At the LAK on r2SCAN geometries level, a Zn atom (bonded to 4 O; 3.48 Å from the defect) at interstitial H (charge +1; as a hydroxyl; nearest metals Zn at 2.7 Å, Zn at 2.7 Å, Zn at 2.7 Å, Zn at 3.5 Å and In at 3.8 Å) in reduced-density amorphous InGaZnO₄ (ρ = 5.24 g cm⁻³) (remark: such values missed their lab check; a learned potential made the glass) shows a ⁶⁷Zn quadrupole coupling C_Q (eQV_zz/h) of 28.5 MHz.